First-principles data

Compound, Method, Remark, Result
Al_1 on clean NiAl(110), r2SCAN+rVV10, -, d_min(adatom–Ni) at the saddle point of the lowest-energy hopping path 2.26 Å; height above the topmost atom of the clean surface at the saddle point of the lowest-barrier hop 2.11 Å; net atomic charge from Bader analysis at the saddle of the easiest hop 0.72 e; Hirshfeld spin moment (absolute value) of the diffusing adatom at the top of the lowest hopping barrier 0.00 μ_B
isolated nickel adatom on a two-layer pseudomorphic nickel film on the (0001) surface of cobalt, RPBE, the added element's arrangement is assumed, "closest Ni separation at the energetically most favourable adsorption site 2.32 Å; elevation above the unadsorbed surface's outermost atom at the energetically lowest site 1.80 Å; Bader charge in the ground-state adsorption site 0.08 e; magnitude of the Hirshfeld atomic spin population N↑ − N↓ of the adatom at the minimum-energy site 0.95 μ_B; hcp versus fcc hollow energy difference, hcp minus fcc -0.002 eV"
H adatom on Ni(100), RPBE, -, closest Ni separation at the energetically most favourable adsorption site 1.86 Å; elevation above the unadsorbed surface's outermost atom at the energetically lowest site 0.61 Å; Bader charge in the ground-state adsorption site -0.27 e; magnitude of the Hirshfeld atomic spin population N↑ − N↓ of the adatom at the minimum-energy site 0.01 μ_B